Calculated properties

## thermal MoO2Cl2–Si2Cl6–H2 ABC ALD cycle for MoSi2 on the Mo/Si-terminated (110) face of tetragonal MoSi2, doses: 10 Pa for 2 s then 100 Pa for 10 s then 100 Pa for 10 s, with 5 s purges
a mean-field microkinetic model on RPBE//rev-vdW-DF2 (worse than guessing on published processes) results
remark: this model missed its lab check; some by-products' volatility is assumed; self-limited growth, with solid SiO2 favoured
net Mo growth per cycle (300 °C): 0.31 atoms/nm²
net Si growth per cycle (300 °C): 0.62 atoms/nm²

## thermal (plasma-free) ALD of Mo on Mo(111), MoO2Cl2 + Si2H6 chemistry, doses: 10 Pa for 2 s then 100 Pa for 10 s, with 5 s purges
a mean-field microkinetic model on RPBE//rev-vdW-DF2 (worse than guessing on published processes) results
remark: this model missed its lab check; some by-products' volatility is assumed; a real surface may go on oxidising; no growth of Mo, with solid SiO2 favoured; that may be false, as this functional puts deposition too far uphill
net Mo growth per cycle (100 °C): 0.00 atoms/nm²
net Mo growth per cycle (200 °C): 0.00 atoms/nm²
net Mo growth per cycle (300 °C): 0.00 atoms/nm²
net Mo growth per cycle (400 °C): 0.0090 atoms/nm²